Computed values

formula  symmetry  system  method  remark  result
trigonal LaAgCdP2  P3m1, trigonal  neutral phosphorus vacancy defect (next to 3 Ag, 1 Cd and 3 La), 45-atom simulation cell  SCAN+rVV10  doubtful  M_tot per cell 0.250 Bohr magnetons; maximum local spin moment 0.026 Bohr magnetons
rhombohedral Mn2Cr3GaS8  R-3m, rhombohedral  neutral antisite chromium on the sulfur sublattice (next to 2 Cr, 1 Ga and 1 Mn), relative to the pure elements, supercell of 28 atoms  MACE-MPA-0 (machine-learned potential)  -  formation energy 3.8 eV
IrRhPd  P-3m1  (10-10) surface, 4.7 Å film  HSE03  doubtful: it includes the strain energy of another functional's geometry  surface energy per unit area 2.3 J/m2
rhombohedral YRhF6  R-3, rhombohedral  platinum at the rhodium position, 1/4 substitution  r2SCAN  -  M_tot per cell 1 Bohr magnetons; maximum local spin moment 0.623 Bohr magnetons
monoclinic YSc4InN6  Pm, monoclinic  -  r2SCAN  -  calculated width of the largest electronic gap close to EF 0.939 eV; calculated gap between the highest occupied and lowest unoccupied levels 0.939 eV
ordered W0.5Mo0.5S0.5Se1.5  -  indium at the tungsten position in a sheet, 1/6 substitution  MS0  doubtful  CBM depth below vacuum 5.2 eV
hexagonal W2Rh3Co3  P-6m2, hexagonal  -  AM05  -  electronic density of states near the Fermi level (within about 0.4 eV) 0.817 states/eV per atom; spin polarization ratio near the Fermi energy -5.03 %; maximum local spin moment 0.535 Bohr magnetons
tetragonal Y4AgAl3  P4/mmm, tetragonal  (110) face, d_slab = 7.5 Å  PBEsol  -  vacuum work function 3.6 eV
MnBiO4  -  (110)-oriented slab, around 8 Å in thickness, indices relative to the ordered structure's axes  HSE03  -  calculated band gap 0.0 eV
orthorhombic Co2Pd6Ni  Fmmm, orthorhombic  (100) face, d_slab = 3.8 Å  PBEsol  -  surface energy per unit area 2.1 J/m2
NiCu  R-3m  (10-11) surface, 6.4 Å film  r2SCAN  -  surface energy per unit area 2.0 J/m2
orthorhombic GaBN2  Amm2, orthorhombic  -  HSE06  doubtful: it includes the strain energy of another functional's geometry  energy relative to the composition-weighted average of BN and GaN in their P-6m2 forms 195.2 meV/atom
monoclinic HfZrV2C3N  P2/m, monoclinic  -  r²SCAN+SOC  doubtful: it includes the strain energy of another functional's geometry  formation energy from the elements -1.0 eV/atom
triclinic ordered GeS0.375Se0.625  P1, triclinic  neutral germanium interstitial, relative to the pure elements, supercell of 32 atoms  HSE06  doubtful: it includes the strain energy of another functional's geometry  formation energy 2.3 eV
orthorhombic Zr2AuC  Cmcm, orthorhombic  -  AM05  -  electronic density of states near the Fermi level (within about 0.2 eV) 0.630 states/eV per atom
O1-NiO2  P-3m1  Au substituting for Ni, 1 in 9  HSE06+D3(BJ)  doubtful: it includes the strain energy of another functional's geometry  substitution energy 4.9 eV